DFT results

Calculations on Rb3BAs2 in C2/c (at 3 GPa) with HSE06 hybrid DFT (remark: without LO-TO splitting) yield an ω_max(Γ) of 1031 cm-1.
With HSE06 hybrid DFT, we obtain for LiHg2BSe4 in I-4 (+3% biaxial strain in the (001) plane) (remark: without LO-TO splitting) an ω_max(Γ) of 562 cm-1.
Calculations on InTi2C in P63/mmc, hexagonal (-2.25% strain along the [0001] axis, no transverse cell relaxation) with DFT (PBEsol) (remark: without LO-TO splitting) yield an ω_max(Γ) of 659 cm-1.
With HSE06 hybrid DFT, we obtain for CuAsSe in P-3m1, trigonal (remark: without LO-TO splitting) an ω_max(Γ) of 266 cm-1.
Calculations on ZnHg2SeTe2 in Imm2, orthorhombic with Stillinger-Weber (force field) (remark: without LO-TO splitting) yield an ω_max(Γ) of 292 cm-1.
With r2SCAN meta-GGA, we obtain for elpasolite CuKCs2F6 (remark: without LO-TO splitting) an ω_max(Γ) of 491 cm-1.
Calculations on SrGa2O4 in Pnma (on the lattice of SrAl2O4) with MACE-MPA-0 (machine-learned potential) (remark: without LO-TO splitting) yield an ω_max(Γ) of 667 cm-1.
With r2SCAN+D3(BJ), we obtain for V2WTaS8 in Pmm2, orthorhombic (+0.8% (010) biaxial strain) (remark: without LO-TO splitting) an ω_max(Γ) of 417 cm-1.
Calculations on MgBa2SeO6 in Fm-3m, cubic with DFT (PBEsol) (remark: without LO-TO splitting) yield an ω_max(Γ) of 667 cm-1.
Calculations on ordered NbZr0.5Ti0.5S2Se2 in C2/m, monoclinic with r2SCAN+D3(BJ) (remark: without LO-TO splitting) yield an ω_max(Γ) of 359 cm-1.
Calculations on Ni2RuV in P4/mmm, tetragonal with HSE06 hybrid DFT (remark: without LO-TO splitting) yield an ω_max(Γ) of 279 cm-1.
Calculations on Ti3Se in R-3c, rhombohedral with DFT-LDA (remark: without LO-TO splitting) yield an ω_max(Γ) of 377 cm-1.
With CAM-B3LYP+SOC, we obtain for AgCsPo in P4/nmm, tetragonal (+3% (001) biaxial strain) (remark: without LO-TO splitting) an ω_max(Γ) of 77 cm-1.
Calculations on ordered GaP0.5Sb0.5 in Cm, monoclinic (in the Ga2AsSb lattice) with PET-OMAD-S (machine-learned potential) (remark: without LO-TO splitting) yield an ω_max(Γ) of 316 cm-1.
With DFT (PBEsol), we obtain for MoN in P63/mmc (+2.4% biaxial strain in the (11-20) plane, other dimensions held) (remark: without LO-TO splitting) an ω_max(Γ) of 546 cm-1.
With PET-MAD-S 1.6 (machine-learned potential), we obtain for Ni2B in I4/mcm, tetragonal (at 6 gigapascals) (remark: without LO-TO splitting) an ω_max(Γ) of 507 cm-1.